Calculated properties

## fluorinated β-Ga2O3(010) with 11.6×10¹⁴ F/cm², reaction Ga* + 3 F* + SiBr4(g) → Ga vacancy + GaF2Br(g) + SiFBr3(g) at a top Ga atom (originally bonded to 3 F and 2 O), cell area 1.37 nm²
RPBE//r²SCAN+rVV10 results
remark: r2SCAN+rVV10 missed its lab check on which materials etch; the surface is metastable, as it has a lower form
overall reaction energy per removed atom: 1.20 eV

## gaseous CHF2CF2⁻, singlet, anion of: 1,1,2,2-tetrafluoroethyl radical
ωB97X-D3(BJ) results
minimum C-F bond length: 1.379 angstrom
maximum bond length d_max(C–F): 1.445 angstrom
internuclear separation R(C–C): 1.522 angstrom
carbon–hydrogen bond length: 1.102 angstrom

## clean P-terminated Ge(001)-(2×1), reaction 2 P (top layer) → P2(g) + a dimer vacancy (desorption of a group V dimer) at the two atoms of one dimer (bare P and bare P), surface supercell of 2.56 nm²
HSE06-D3(BJ)//r²SCAN+rVV10 results
remark: not checked against measurements; for the first to leave a perfect terrace; no saddle was found
barrier height: 4.93 eV

## 4H-carborundum in P63mc, interstitial phosphorus atom (P_i), minimum-energy geometry along the jump path
DFT (r2SCAN) results
remark: a rival form or path lies close; not checked against measurements
relaxation volume at charge +3, Fermi level at the top of the valence band: 24.5 Å^3
relaxation volume in charge state +3 with the Fermi level at the conduction band minimum: 25.6 Å^3

## isolated Mg⁰–Sn⁰ atom pair, lowest-energy electronic solution found, interaction potential in units of the bare nucleus–nucleus Coulomb energy
scalar-relativistic r²SCAN results
remark: not checked against measurements
φ(r = 1.1 Å): 0.00860
φ(r = 1.2 Å): 0.00624
φ(r = 1.3 Å): 0.00462
φ(r = 1.4 Å): 0.00347
φ(r = 1.5 Å): 0.00261
φ(r = 1.6 Å): 0.00195

## HCOOH* + F* → HCOO* + HF* on W(110)
RPBE//rev-vdW-DF2 results
remark: the top lies below the separated reactants or products
ΔE‡ from the separately adsorbed reactants: 0.39 eV

## Ga0.75Sc0.25N in the NaCl (B1) structure containing 4.17% yttrium on the metal sites, unstressed, disorder represented by a single Ga34Sc12Y2N48 quasirandom cell
HSE06 on r²SCAN+rVV10 geometries results
remark: this method missed its lab check
computed band gap (counting any defect levels): 2.5 eV

## aqueous Si(OH)3-OSiH3 + HF reaction (Si–O cleavage, SiO2 cluster model), 6 additional explicit H₂O, etchant at 1 mol L⁻¹, associative reaction path
LC-ωPBE-D3(BJ)/SMD//B3LYP-D4 results
remark: this method missed its lab check; in ωB97M-V/SMD it lies below a neighboring minimum, so is no barrier from that side
Gibbs energy ΔG of the Si–O bond-breaking transition state TS3 at 25 °C referenced to infinitely separated reactants: 47.8 kJ mol⁻¹

## TiO2 (amorphous), reaction Ti-O + NH3 → Ti-NH2 + H-O of one molecule with one Ti-O bond, in the transition state of attack at Ti bonded to 5 O, leaving O bonded to 3 Ti at 105° and 114° to the reacting bond, a single 1.92 Å bond selected for low TS energy
r²SCAN+rVV10 results
remark: a learned potential made the glass; other bonds change too; the attacked bond doesn't fully break
imaginary frequency (rest of the glass fixed): 464 cm^-1
Ti(attacked)–O(leaving) distance: 2.07 angstrom
distance from the molecule-derived N to the attacked Ti site: 2.39 angstrom
distance d(N–H) between the molecule's N and the H being transferred: 1.55 angstrom
distance of the transferred hydrogen atom from the leaving oxygen atom: 1.04 angstrom

## methylated amorphous SiO2 (a model of SiOCH), with 2.8 Si-CH3 and 1.4 OH per nm², MoCl5 adsorbed on a full inhibitor layer of (dimethylamino)trimethylsilane (bound by SiMe3(NMe2) + H* → SiC3H9* + C2H7N; 0.7 per nm²), 1.45 nm² cell, gas at 10 Pa
transition-state theory on HSE06-D3(BJ)//r²SCAN+rVV10 results
remark: not checked against measurements; one patch of a glass that a learned potential made; the slab may have a lower form; with estimated vibrations
common logarithm of the fraction of sites occupied by the intact molecule at equilibrium at 400 °C, disregarding reactions: -7.9

## aqueous-phase HF attack cleaving the Hf–N linkage of the Hf(OH)3-NHHf(OH)3 cluster representing an oxidized hafnium nitride surface, 3 additional explicit waters, etchant concentration 1 mol/L, via initial coordination of the entering group to the metal
B3LYP-D4/C-PCM results
remark: this method missed its lab check; rough, as its top isn't a saddle; the metal has fewer neighbors than in many solids, so may react far more easily than its film; the metal may hold too few waters; ωB97M-V's barriers on metals are below measured ones; forms with a further bridge, which can be much lower, were left out
Gibbs energy change at 25 °C on going from the structure at the foot of the ωB97M-V barrier to the one at its top: 33.9 kJ mol⁻¹

## the aqueous equilibrium [HfF(H2O)7]³⁺ + F⁻ ⇌ [HfF2(H2O)6]²⁺ + H2O
ωB97M-V/SMD//B3LYP-D4 with 12 explicit outer waters results
remark: this method missed its lab check; the method's mean absolute error on like measurements is 1.8 log units
log₁₀ K_bind (25 °C): 5.4
ΔrG° at 25 °C: -31.0 kJ mol⁻¹